The (010) surface of Ca9Lu2O12 (C2/m, no. 12) was studied in DFT (r2SCAN), where its specific surface energy equals 1.5 J m⁻². Within r²SCAN+U, TiV2O6 (P42/mnm, no. 136) is found to have a volumetric mass density of 4.52 g/cm3 and an energy relative to competing phases of 19 meV per atom.